{"compound": "Ti3W2O12", "space_group": "Pbcn, No. 60", "system": "Cl_i defect", "method": "r2SCAN, against HSE06's band edges", "depth of the donor charge transition level from the CBM [eV]": 2.01, "acceptor energy level EA measured from the top of the valence band [eV]": 1.70, "deepest defect energy level (above the VBM or below the CBM, whichever is closer) [eV]": 1.70}
{"compound": "6H-SiC", "system": "Ni_Si defect", "method": "r2SCAN, against HSE06's band edges", "depth of the donor charge transition level from the CBM [eV]": 2.06, "acceptor energy level EA measured from the top of the valence band [eV]": 1.32, "deepest defect energy level (above the VBM or below the CBM, whichever is closer) [eV]": 1.32}
{"compound": "MgZrO3", "space_group": "R3c, No. 161", "system": "Ar_i defect", "method": "r2SCAN, against HSE06's band edges", "depth of the donor charge transition level from the CBM [eV]": 4.32, "acceptor energy level EA measured from the top of the valence band [eV]": 6.09, "deepest defect energy level (above the VBM or below the CBM, whichever is closer) [eV]": 2.14}
{"compound": "MgCd2Te3", "space_group": "Cc, No. 9", "system": "Ag_i defect", "method": "a hydrogen-like model (on r2SCAN+rVV10's band mass)", "remark": "a hydrogen-like estimate", "depth of the donor charge transition level from the CBM [eV]": 0.02, "deepest defect energy level (above the VBM or below the CBM, whichever is closer) [eV]": 0.02}